Calculated properties

Task: estimate the DFT-LDA result for the (0 0 1) surface of orthorhombic Al8Co2Fe (Immm, orthorhombic) (15.9 Å slab) (remark: not the ground state).
Answer: density of states within about 0.2 eV of the Fermi level 0.389 states/eV per atom, spin polarisation near the Fermi level 0.62 % and largest spin moment on one atom 0.351 μB

Task: estimate the HSE06 hybrid DFT result for a W_V center in tetragonal Ni9VSc2 (P4/mmm, tetragonal) (on 1 of 4 sublattice sites) (remark: doubtful: it includes the strain energy of another functional's geometry).
Answer: substitution energy 0.54 eV

Q: What does HSE06 hybrid DFT give for the (10-10) surface of rhombohedral Au6SrSi (R-3m, rhombohedral) (3.9 Å slab)?
A: The work function is 4.09 eV.

Q: What does DFT (PBEsol) give for orthorhombic yttrium orthoaluminate (Imma, orthorhombic)?
A: The formation energy is -3.45 eV/atom.
In experiments on YAlO3 (perovskite, Pnma), the formation enthalpy is -1813.4 kJ/mol, or -3.7589 eV/atom (298 K).

Q: What does HSE06 hybrid DFT give for the (10-10) surface of hexagonal Sn2GaLa6 (P-62m, hexagonal) (21.2 Å slab)?
A: The density of states within about 0.2 eV of the Fermi level is 1.003 states/eV per atom.

Task: estimate the DFT (PBEsol) result for Pd substituting for Ir in La2Ir3Ga (R-3m) (1 in 12).
Answer: substitution energy -0.29 eV

Task: estimate the HISS result for the (1 0 0) surface of tetragonal Pt2TiScCa (I-4m2, tetragonal) (10.9 Å slab) (remark: doubtful: it includes the strain energy of another functional's geometry).
Answer: surface energy 1.37 J/m2

Q: What does HSE06 hybrid DFT give for a Cd_Sc center in scandium aluminate perovskite (Pnma, orthorhombic) (on 1 of 8 sublattice sites)?
A: The calculated widest gap near the Fermi level is 5.885 eV, the calculated gap between filled and empty levels is 0.276 eV, the net spin moment of the cell is 1 μB and the largest spin moment on one atom is 0.315 μB.

Q: What does DFT (PBEsol) give for MoWNi8 (P2/m)?
A: The bulk modulus is 228 GPa.

Task: estimate the r2SCAN+D3(BJ)-ATM+SOC result for a Sr_i^× center in monoclinic Ga2Sr2Ge (C2/m, monoclinic) (30-atom supercell).
Answer: density of states within about 0.4 eV of the Fermi level 0.330 states/eV per atom

Q: What does DFT (PBEsol) give for the (11-20) surface of rhombohedral InScSe2 (R3m, rhombohedral) (3.8 Å slab)?
A: The ionization potential is 5.36 eV.

Q: What does TM give for the (0 1 0) surface of monoclinic HfY5P6 (C2/m, monoclinic) (17.6 Å slab)?
A: The work function is 3.25 eV.

Task: estimate the r2SCAN meta-GGA result for the (11-20) surface of rhombohedral RuLiO3 (R-3c, rhombohedral) (7.6 Å slab).
Answer: surface energy 1.23 J/m2

Q: What does PBEsol+DMFT give for Co2AuCu3Sn6 (P312)?
A: The largest lasting moment of a d shell in the paramagnet is 0.264 μB and the largest instantaneous moment of a d shell is 1.397 μB.

Task: estimate the r2SCAN meta-GGA result for In substituting for Cd in MgCdZn2O4 (R3m) (1 in 4).
Answer: lattice constant a 3.297 Å, lattice constant c 32.92 Å, mean distance from the doped site to its 4 nearest neighbours 2.092 Å and change in volume per atom 0.303 %

Task: estimate the BLYP+D3(BJ) result for the (0 1 0) surface of monoclinic Cs2NH5 (Cm, monoclinic) (10.9 Å slab).
Answer: surface energy 0.29 J/m2